Calculated properties

Crystal	Case	Method	Remark	Anisotropic hyperfine constant b of ⁹³Nb (A∥ = a + 2b) [MHz]
monoclinic ZrO2	complex of chlorine incorporated on the oxygen sublattice and niobium incorporated on the zirconium sublattice, charge 0, spin 1, on the O site with 3 Zr at a mean 2.09 Å, about C1 symmetry, nucleus: Nb with 6 O at 2.11 to 2.24 Å and 1 Cl at 2.36 Å, part of the defect and with the most spin	DD-PBE0 on HSE06 geometries	transition-metal guests' couplings missed their lab check; the orbital term is left out, and may be large	25.0